{"formula": "hydroxylated monoclinic HfO2(-111) surface (2.3 terminal OH/nm², 2.3 bridging OH/nm²)", "case": "F atom (bonded to S; 2.6 Å above the adsorbate-free surface's top heavy atom) of intact adsorbed SF4, 0.76 nm⁻² coverage", "xc": "PBEsol ΔSCF on r²SCAN+rVV10 geometries", "remark": "not checked against measurements; partly dissociated, with a bond stretched by over 18%; at best metastable, as a reacted form is lower", "F 1s core-level shift relative to F bonded to S in gas-phase SF4 (heavy-atom neighbor at 1.56 Å) [eV]": -2.65}